We ran HSE06 on an O vacancy near the interface of orthorhombic HfO2(100) on amorphous SiO2 (0.7 Å into the orthorhombic HfO2 from interface 1) (remark: one site in one model; this method missed its lab check) and found that its (0/-1) charge transition level above the VBM of orthorhombic HfO<sub>2</sub> is 5.69 eV and its (-1/-2) charge transition level above the VBM of orthorhombic HfO<sub>2</sub> is 5.91 eV.